DFT results

PBE0-D3(BJ)/SMD//B3LYP-D4 predicts that F⁻-induced Si–N bond scission in SiF$_3$-N(SiH$_3$)$_2$ (a cluster representing silicon nitride) in water (no extra explicit waters, [etchant] = 1 mol/L, by an associative mechanism) (remark: this method missed its lab check; the change with temperature is unreliable; rough, as its top isn't a saddle; with so few waters the barrier may be far off; ωB97M-V's Si-N barriers are far below those from measured etch rates) has a log10(k$_{Eyring}$/s⁻¹) per bond at 80 °C with 1 mol/L etchant of -10.8.
r2SCAN predicts that V_As near the HfO$_2$/GaAs(001) interface (Ga-terminated GaAs) (4.7 Å into the GaAs from interface 1, the upper cation-terminated (001) face of GaAs against HfO2, at a site bonded to 4 Ga, Fermi level at the VBM of GaAs, against grey As) (remark: one site in one model; not checked against measurements) has a defect formation energy in charge state +3 of 3.98 eV, a defect formation energy in charge state +2 of 3.71 eV, a defect formation energy in charge state +1 of 3.21 eV and a defect formation energy in charge state 0 of 3.66 eV.